Simulation summary

Formula; Case; Theory; Remark; Standard deviation of the whole ESR pattern from In, Ga and H hyperfine splittings [mT]; Standard deviation of the whole ESR pattern from In, Ga and H hyperfine splittings (without the nucleus that adds most) [mT]; Participation ratio of the spin (as a share of a cell of about 170 atoms)
a-InGaZnO₄ (low density, 5.53 g/cc); "O vacancy (charge +1; the missing O was bonded to 3 In and 1 Zn; nearest metals In at 1.9 Å, Zn at 2.2 Å, In at 2.5 Å, In at 2.8 Å and In at 2.9 Å)"; LAK on r²SCAN geometries; "not checked against measurements; a learned potential made the glass; this form is never the stable one in HSE06"; 244.7; 26.5; 0.055